Ti2VMo2, slab cut parallel to the (0001) plane, approximately 14 Å thick, indexed in the ordered unit cell, with Hf on the outermost Ti sites | LDA | workfunction: 3.35 eV
Fe5Al4Si [P4/mmm], (110) surface, 8.0 Å film | BLYP | workfunction: 4.07 eV
PtAu5Ag4(101) surface [No. 123], 11.3 Å slab | GGA-PBEsol | workfunction: 4.78 eV
RuRhZnSn(110) surface [No. 216], 8.7 Å slab | GGA-PBEsol | workfunction: 4.75 eV
TaMo2CN2 [P-6m2], (11-20) surface, 5.8 Å film | r²SCAN | workfunction: 4.39 eV
Sc3ZnAl3Ge2 [P-62m], (10-10) surface, 5.9 Å film | HSE06 (remark: doubtful) | workfunction: 3.24 eV
Sr2NiO3Cl(100) surface [No. 129], 3.8 Å slab | r2SCAN+rVV10 (remark: doubtful) | workfunction: 5.33 eV
V2WMo2(10-11) surface [No. 166], 10.8 Å slab | SCAN+rVV10 | workfunction: 3.70 eV